Computed values

| crystal | case | method | remark | QTAIM charge of the attacked Sn center [e] | atoms-in-molecules (AIM) net charge of the leaving oxygen [e] | atoms-in-molecules (AIM) net charge of the molecule's bromine [e] | QTAIM charge of the transferred H atom [e] |
|---|---|---|---|---|---|---|---|
| a-SnO₂ | reaction Sn-O + HBr → Sn-Br + H-O of one molecule with one Sn-O bond, product of attack on Sn with 5 O ligands, at one bond of length 1.93 Å selected for a low TS, leaving O attached to 2 Sn at 128° relative to the bond | r2SCAN+rVV10 | a learned potential made the glass; the molecule falls apart with no barrier; the attacked bond doesn't fully break | 2.46 | -1.30 | -0.50 | 0.64 |